DFT results

We ran r²SCAN on HSE06 geometries on the Sn_Hf–Nb_Hf complex in monoclinic hafnium oxide in P2_1/c (charge -2, spin 1/2, about C1 symmetry, nucleus: Nb with 7 O at 1.95 to 2.28 Å, part of the defect and with the most spin) and found that its net spin on the atom (in its Voronoi cell) is 0.745 electrons.